Simulation summary

Calculations on RbB5C (P4mm) with r2SCAN, of the electrons alone, at long wavelengths yield an index of refraction (n) of 2.431 and a birefringence magnitude of 0.027.
Calculations on Cs3NaTe2 (Cmcm) (element: Cs) with PBEsol, harmonic yield a lowest Γ-point optical phonon frequency (PBEsol, negative if imaginary) of 28 cm-1, a PBEsol wavenumber of the highest mode at q = 0 with no LO-TO correction of 183 cm-1, a PBEsol-calculated frequency of the lowest-lying cell-doubling phonon (negative for an unstable mode) of 14 cm-1, a largest imaginary phonon frequency from PBEsol (shown as negative, 0 if none) of 0 cm-1, a PBEsol highest phonon frequency ω_max of 195 cm-1 and a centroid of the PBEsol phonon density of states of 69 cm-1.